{"formula": "Zr2ZnGa", "sg": "P4/mmm", "xc": "r2SCAN meta-GGA", "minimum zirconium–gallium bond distance d_min [Å]": 2.92, "minimum zirconium–zinc bond distance d_min [Å]": 2.92}
{"formula": "Ni3Cu", "sg": "I4/mmm", "xc": "r2SCAN meta-GGA", "remark": "metallic, and in good metals electrons carry most of the heat", "bulk/shear modulus ratio": 2.34, "longitudinal sound velocity v_L [km s⁻¹]": 5.89, "transverse elastic wave velocity v_t [km s⁻¹]": 3.07, "average acoustic velocity [km s⁻¹]": 3.44, "Debye temperature T_D [K]": 464, "κ_ph,min [W/m-K]": 1.4}
{"formula": "Sc5Ir4In", "sg": "P4/mmm, No. 123", "xc": "r2SCAN meta-GGA", "mean Sc Bader volume [Å3]": 10.2, "mean Ir Bader volume [Å3]": 24.4, "mean In Bader volume [Å3]": 30.4}
{"formula": "Ca3RhO6", "sg": "R-3", "xc": "r2SCAN meta-GGA", "hole effective density of states (Nv) at room temperature [cm^-3]": 1e+21, "E(VB) − E(VB−1) in the spin channel of the valence-band maximum [eV]": 0.00, "energy distance to the opposite-spin VBM [eV]": 0.05}
{"formula": "La4SnCBi", "sg": "Cmcm", "xc": "r2SCAN meta-GGA", "average QTAIM charge of La [e]": 1.43, "average QTAIM charge of Sn [e]": -2.00, "average QTAIM charge of C [e]": -1.95, "average QTAIM charge of Bi [e]": -1.75}
{"formula": "SrLa2Rh", "sg": "P63/mmc", "xc": "r2SCAN meta-GGA", "ρ × λ (worst axis) [×10⁻¹⁶ Ω m²]": 33.3, "spin polarization of the current [%]": 0.0}
{"formula": "Na2PbGeCl6", "sg": "R3, No. 146", "xc": "r2SCAN+rVV10", "E_f [eV per atom]": -1.5}
{"formula": "TaNb4In", "sg": "C2/m, No. 12", "xc": "r2SCAN meta-GGA", "D(E_F) [per eV per atom]": 0.93}
{"formula": "Ta2IrPd", "sg": "P4/mmm, No. 123", "xc": "r2SCAN meta-GGA", "average QTAIM charge of Ta [e]": 1.10, "average QTAIM charge of Ir [e]": -1.27, "average QTAIM charge of Pd [e]": -0.93}
{"formula": "CaCu2Sn2", "sg": "C2/m", "xc": "r2SCAN meta-GGA", "average interband ε₂ between 800 and 2500 nm": 16}
{"formula": "Zr3Sn2S8", "sg": "C2/m, No. 12", "xc": "r2SCAN+rVV10", "bulk modulus B_0 [GPa]": 51}
{"formula": "AgIrO3", "sg": "P-1, No. 2", "xc": "r2SCAN meta-GGA", "E_f [eV per atom]": -0.6}
{"formula": "NiInTeO6", "sg": "P42nm, No. 102", "xc": "HSE06 hybrid DFT", "theoretical band gap [eV]": 1.7}
{"formula": "Ca3Zn4Al7", "sg": "C2/m, No. 12", "xc": "r2SCAN meta-GGA", "bulk modulus B_0 [GPa]": 66}
{"formula": "LaCrAl5", "sg": "P4/mmm, No. 123", "xc": "r2SCAN meta-GGA", "ρ × λ (worst axis) [×10⁻¹⁶ Ω m²]": 48.1}
{"formula": "Ba2NbS4", "sg": "I4/mmm, No. 139", "xc": "HSE06 hybrid DFT", "largest unsigned sphere-projected magnetic moment among niobium sites [μB]": 0.35}